AlGa4InP4Sb2 (space group C2) was studied in r2SCAN, where its hole mass (harmonic mean over directions) equals 0.189 m_e, its highest zone-centre vibration of the computed cell equals 403.3 cm⁻¹ and its energy of mixing from InGa2P2Sb and AlGa2P2Sb in the Imm2 structure equals -0.116 meV/atom.
Within r2SCAN, AuGeLa2 (space group Amm2) is found to have a density of states within about 0.2 eV of the Fermi level of 0.695 states/eV per atom, a mean Fermi velocity of 2.828 10⁵ m/s, a Drude plasma energy (mean over directions) of 2.689 eV and a resistivity times mean free path, ρλ (mean over directions) of 24.73 10⁻¹⁶ Ω m².
GaSn2Ti6 (space group P-62m) was studied in AM05, where its volume equals 18 Å³ per atom.
Within SevenNet-l3i5 (machine-learned potential), ScCo2In (space group Fm-3m) is found to have a formation energy of -0.3 eV per atom.